Simulation summary

Task: estimate the SCAN result for Pb₂FeNbO₆ (P4/mmm) (+1.6% biaxial strain in the (001) plane, other dimensions held).
Answer: density of states N(E) averaged over approximately EF ± 0.2 eV 0.098 states/eV per atom, spin polarization P close to the Fermi level -59.62 % and largest local magnetic moment (spin contribution) 4.130 μB
Experimentally, unstrained PbFe0.5Nb0.5O3 (alloy, rhombohedral perovskite, R3) has an ordered moment of 2.55 μB (polycrystal, for Fe, 4.2 K, neutron diffraction).

Q: What does DFT (PBEsol) give for Ag3In3Sn2 (Pm)?
A: The density of states N(E) averaged over approximately EF ± 0.2 eV is 0.371 states/eV per atom.

Task: estimate the DFT (PBEsol) result for Ti2ZnSn (Pmmm) (at 3 GPa).
Answer: density of states N(E) averaged over approximately EF ± 0.2 eV 0.743 states/eV per atom and average Fermi velocity 3.288 10⁵ m/s

Task: estimate the DFT (PBE) result for cubic perovskite BaRuO₃ (remark: doubtful).
Answer: density of states N(E) averaged over approximately EF ± 0.2 eV 0.542 states/eV per atom and largest local magnetic moment (spin contribution) 1.078 μB